First-principles data

1. monoclinic ZrNF (zirconium nitride fluoride) (P21/c, no. 14): DFT-HSE06 calculated minimum direct energy gap 3.75 eV, D_calc 5.45 g/cc, energy above the lowest-energy combination of other phases -95 meV/atom
2. matlockite-type strontium chlorofluoride (P4/nmm, no. 129): DFT-HSE06 calculated minimum direct energy gap 7.34 eV
3. monoclinic LiSc(CN2)2 (P2/m, no. 10): DFT-HSE06 calculated minimum direct energy gap 3.18 eV
4. Hg3TiTcO3F7 (Pc): DFT-HSE06 calculated minimum direct energy gap 2.31 eV